{"compound": "wurtzite Al0.75Sc0.25N with 2.08% of the anions replaced by As", "system": "stress-free, one quasi-random Al36Sc12N47As cell", "method": "r2SCAN+rVV10", "effective coordination number of As": 4.1, "mean bond length of As [Å]": 2.370}